Computed values

Formula  Space group  Theory  Energy of formation [eV/atom]
BRu  Cmcm, orthorhombic  r2SCAN meta-GGA  -0.13
BaFH  F-43m, cubic  r2SCAN meta-GGA  -2.39
KReP2  P63/mmc  r²SCAN+rVV10  -0.41
ClNbO2  P21/m, monoclinic  r²SCAN+D4  -2.52
BaCuSbTe3  Pmn21, orthorhombic  r2SCAN meta-GGA  -0.77
AgAlAu7Cu2O2  P3m1, trigonal  r²SCAN+rVV10  -0.70
BCaNaO3  P-62m, hexagonal  r2SCAN meta-GGA  -2.75
Ac2IIrOs  P-6m2, hexagonal  r²SCAN+rVV10  -0.81
BeCuNb  Imma, orthorhombic  r2SCAN meta-GGA  -0.10
Br6CaPd  R-3, rhombohedral  rev-vdW-DF2  -0.86
Cl2Li5PSe4  Amm2, orthorhombic  r2SCAN meta-GGA  -1.29
H6KOsY  F-43m, cubic  r2SCAN meta-GGA  -0.49